Experimentally, PbS (Fm-3m) has a Debye temperature of 228 K. Calculations on PbS (P6₃/mmc) (NiAs-type before relaxation) with r²SCAN+rVV10 yield a θD^el of 214.2 K.
Calculations on Pb₂InNbO₆ (Amm2) with r²SCAN yield a lowest optical-branch frequency at the BZ center (negative for an imaginary mode) of 47.82 cm^-1.
Experiment gives TiNi (Pm-3m) a density of 6.45 g/cm³ (austenite, typical value for wire) and a = 3.015 Å (B2, 298 K). With PBE, we obtain for B2 TiNi (Pm3̄m) a calculated density of 6.492 g cm⁻³, an average nearest-neighbor distance ⟨dNN⟩ of 2.606 Å, a length of lattice vector a of 3.009 Å and an avg. NN distance at the Ni site (8 neighbors) of 2.606 Å.
With optB86b-vdW, we obtain for NbW₂MoTe₈ (Pmm2) (remark: doubtful: it includes the strain energy of another functional's geometry) a formation energy of -0.2 eV atom⁻¹.
With mBJ, we obtain for Ta2O5 (Pmmn) an electron band mass of 0.56 m_e.
With SevenNet-l3i5 (machine-learned potential), we obtain for SmCo₂Al₃ (P6/mmm) (biaxially strained by +1.5% in the (0001) plane) a V/N of 16 A^3/atom.
With SCAN, we obtain for Co (Fm-3m) (no spin) an electronic DOS in a window of about ±0.4 eV centered on the Fermi energy of 1.883 states/eV per atom and an E − E(FM start) of 505.9 meV per Co atom.
With PBE+D3, we obtain for CdSiAs2 (P3m1) (at 2 GPa) a V/N of 24 A^3/atom.